First-principles data

## C6Cl8O4 [P-1]
rVV10 results
G_Hill: 5.92 GPa
VRH Young's modulus: 15.12 GPa
νH: 0.277

## Ni2Nb [Fd-3m]
PET-OMat-S (machine-learned potential) results
G_Hill: 85.50 GPa
VRH Young's modulus: 224.2 GPa
elastic stiffness coefficient c11: 298.0 GPa
elastic stiffness coefficient c12: 147.8 GPa
elastic stiffness coefficient c44: 93.25 GPa
νH: 0.311

## SnPb6STe6 [R3m]
PET-OMAD-S (machine-learned potential) results
G_Hill: 20.85 GPa
VRH Young's modulus: 53.64 GPa
elastic stiffness coefficient c11: 69.51 GPa
elastic stiffness coefficient c12: 21.58 GPa
elastic stiffness coefficient c13: 35.25 GPa
elastic stiffness coefficient c33: 53.09 GPa

## AuTa [P4/mmm]
PET-OMat-S (machine-learned potential) results
G_Hill: 71.46 GPa
VRH Young's modulus: 190.8 GPa
elastic stiffness coefficient c11: 268.1 GPa
elastic stiffness coefficient c12: 140.0 GPa
elastic stiffness coefficient c13: 159.3 GPa
elastic stiffness coefficient c33: 280.3 GPa

## MgCoRuZr [F-43m]
MACE-MPA-0 (machine-learned potential) results
G_Hill: 60.02 GPa
VRH Young's modulus: 156.4 GPa
elastic stiffness coefficient c11: 213.0 GPa
elastic stiffness coefficient c12: 91.80 GPa
elastic stiffness coefficient c44: 59.64 GPa
νH: 0.303

## ScCsS2 [P63/mmc]
SevenNet-l3i5 (machine-learned potential) results
G_Hill: 25.60 GPa
VRH Young's modulus: 65.02 GPa
elastic stiffness coefficient c11: 81.95 GPa
elastic stiffness coefficient c12: 30.22 GPa
elastic stiffness coefficient c13: 26.98 GPa
elastic stiffness coefficient c33: 92.10 GPa

## Bi3SbSe3 [P21/m]
PET-OMAD-S (machine-learned potential) results
G_Hill: 13.51 GPa
VRH Young's modulus: 34.43 GPa
νH: 0.274
polycrystalline longitudinal sound velocity: 2.422 km s⁻¹
polycrystalline transverse sound velocity: 1.350 km s⁻¹
Debye characteristic temperature from elastic data: 141.7 K

## AlCuO2 [R3m]
rigid-ion Morse (force field) results
G_Hill: 45.81 GPa
VRH Young's modulus: 127.9 GPa
elastic stiffness coefficient c11: 313.5 GPa
elastic stiffness coefficient c12: 165.3 GPa
elastic stiffness coefficient c13: 147.1 GPa
elastic stiffness coefficient c33: 300.9 GPa